Simulation summary

formula  symmetry  case  method  remark  result
monoclinic HfO2  P21/c  Zr on Hf's site next to interstitial O, charge +1, spin 1/2, about C1 symmetry, nucleus: O with 1 O at 1.37 Å, 1 Zr at 2.18 Å and 2 Hf at 2.58 to 2.78 Å, part of the defect and with the most spin  PBEsol on HSE06 geometries  this charge is never the stable one; the sign means little, as η is near 1  oxygen-17 quadrupole coupling constant (QCC) 12.5 MHz
α-Al$_2$O$_3$  -  $\mathrm{Y_{Al}}$-$\mathrm{Zn_{Al}}$ pair, charge +2, spin 3/2, about C1 symmetry, nucleus: O with 3 Al at 1.91 to 2.13 Å, with the most spin  r2SCAN on HSE06 geometries  the ground state is unsure  oxygen-17 quadrupole coupling constant (QCC) -9.67 MHz; Voronoi atomic spin population ρ 0.616 electrons